First-principles data

V_O plus 2 N replacing 2 neighboring O, near the a-SiO<sub>2</sub>/a-InGaZnO<sub>4</sub> heterointerface (distance from interface 1 into the amorphous InGaZnO<sub>4</sub>: 6.4 Å) was studied in r²SCAN (remark: one site in one model; the glass itself may hold the carrier; the defect moves or rebonds away from this site; a nearby site is lower; a lower state of another sort isn't counted; includes a wider rearrangement of the stack; an unsure charge correction; the same calculation in HSE06 missed its lab check), where its +6/0 CTL referenced to the VBM of amorphous InGaZnO<sub>4</sub> equals 1.22 eV and its +5/0 CTL referenced to the VBM of amorphous InGaZnO<sub>4</sub> equals 1.21 eV.

Within HISS, an O vacancy with added N near the interface of amorphous Al2O3 on amorphous InGaZnO4 (1.6 Å into the amorphous InGaZnO4 from interface 2) (remark: one site in one model; a metastable level in HSE06; the glass itself may hold the carrier; includes a wider rearrangement of the stack; an unsure charge correction; the same calculation in HSE06 missed its lab check) is found to have a +4/+3 CTL referenced to the VBM of amorphous InGaZnO<sub>4</sub> of 3.32 eV.